DFT results

transition-state theory on optB88-vdW//r²SCAN+rVV10 gives the reaction [C4H9O3P]H* + MoO2Cl2 → [C4H9O3P]MoO2Cl* + HCl at a full inhibitor layer of butylphosphonic acid (bound by BuPO3H2 → PC4H10O3* + ½ H2; 5.6 per nm²), less one molecule per cell, on clean TiN(100) (lateral cell area 1.78 nm², under 10 Pa of gas) (remark: not checked against measurements; from a constrained structure, not a true saddle; the top may be a constrained point on the way into the layer; with estimated vibrations) a log10 of the backward rate constant (s⁻¹) at 400 °C of 11.1 and a decadic logarithm of the reaction probability per incident molecule at 400 °C of -5.6.
transition-state theory on rev-vdW-DF2//r²SCAN+rVV10 predicts that the reaction C4H9S* + NH3 → BuSH + NH2* at a full inhibitor layer of butanethiol (bound by BuSH → C4H9S* + ½ H2; 5.7 per nm²) on bare (0001) face of ruthenium (lateral cell area 1.57 nm², under 10 Pa of gas) (remark: r2SCAN+rVV10 missed its lab check on layers' densities and losses; a higher saddle may lie on the way) has a log10 of the backward rate constant (s⁻¹) at 250 °C of 10.5 and a decadic logarithm of the reaction probability per incident molecule at 250 °C of -16.1.
transition-state theory on rev-vdW-DF2//r²SCAN+rVV10 predicts that the reaction [CH3O3S]* + MoCl5 → Cl* + [CH3O3S]MoCl4* at a full inhibitor layer of methanesulfonic acid (bound by MeSO3H → CH3SO3* + ½ H2; 5.9 per nm²), less one molecule per cell, on bare (110) face of molybdenum (lateral cell area 1.54 nm², under 10 Pa of gas) (remark: not checked against measurements; each molecule is taken to wait as the bound ion; from a constrained structure, not a true saddle; the reference layer relaxed to a lower form; the top may be a constrained point on the way into the layer; with estimated vibrations) has a log10 of the backward rate constant (s⁻¹) at 400 °C of 6.9.
transition-state theory on optB88-vdW//r²SCAN+rVV10 predicts that the reaction [C4H10O3P]H* + Hf(NEtMe)4 → [C4H10O3P]Hf(NEtMe)3* + HNEtMe (Hf(NEtMe)4 = tetrakis(ethylmethylamido)hafnium) at a full inhibitor layer of butylphosphonic acid (bound by BuPO3H2 → PC4H10O3* + ½ H2; 5.4 per nm²), less one molecule per cell, on bare (110) face of tungsten (lateral cell area 1.48 nm², under 10 Pa of gas) (remark: not checked against measurements; a chelated product may be lower; a higher saddle may lie on the way; a product has no bond to the surface, and might desorb; an unconfirmed saddle; the reference layer relaxed to a lower form; with estimated vibrations) has a log10 of the backward rate constant (s⁻¹) at 250 °C of 11.2.
transition-state theory on HSE06-D3(BJ)//r²SCAN+rVV10 predicts that the reaction N-H* + HfCp2Cl2 → N-Hf(C5H5)2Cl* + HCl (HfCp2Cl2 = dichlorobis(cyclopentadienyl)hafnium) on amorphous Si3N4, surface groups: 4.3 NH2/nm² + 4.3 NH/nm² (lateral cell area 1.16 nm², under 10 Pa of gas) (remark: r2SCAN+rVV10 missed its lab check on sticking probabilities; its edge-sharing tetrahedra may be unusually reactive; one patch of a glass that a learned potential made; the adsorbed by-product has given its proton to another atom; the slab has a lower form) has a log10 of the backward rate constant (s⁻¹) at 250 °C of 5.6.
transition-state theory on ωB97M-V//r²SCAN+rVV10 predicts that the reaction O-H* + MoO2Br2 → O-MoO2Br* + HBr on amorphous Al2O3 with 7.2 OH/nm² (lateral cell area 1.11 nm², under 10 Pa of gas) (remark: r2SCAN+rVV10 missed its lab check on sticking probabilities; one patch of a glass that a learned potential made; other bonds change too; the slab has a lower form) has a log10 of the backward rate constant (s⁻¹) at 250 °C of 7.6 and a decadic logarithm of the reaction probability per incident molecule at 250 °C of 0.0.
transition-state theory on ωB97M-V//r²SCAN+rVV10 predicts that the reaction O-H* + HfCp(NMe2)3 → O-Hf(C5H5)(NMe2)2* + HNMe2 (HfCp(NMe2)3 = (cyclopentadienyl)tris(dimethylamido)hafnium) at a full inhibitor layer of bis(dimethylamino)dimethylsilane (bound by SiMe2(NMe2)2 + H* → SiC4H12N* + C2H7N; 1.7 per nm²) on amorphous HfO2 with 6.7 OH/nm² (lateral cell area 1.19 nm², under 10 Pa of gas) (remark: not checked against measurements; a product has no bond to the surface, and might desorb; a surface atom is drawn up, over an unknown barrier; one patch of a glass that a learned potential made; with estimated vibrations) has a log10 of the backward rate constant (s⁻¹) at 250 °C of 4.9.